crystal & space group & method & mean Bader charge on potassium atoms [e] & mean Bader charge on lanthanum atoms [e] & mean Bader charge on plutonium atoms [e] & mean Bader charge on chlorine atoms [e] \\
\hline
potassium lanthanum plutonium chloride KLaPuCl$_{6}$ & P$\bar{3}$1c, no. 163 & r2SCAN+U & 0.89 & 2.09 & 1.64 & -0.77 \\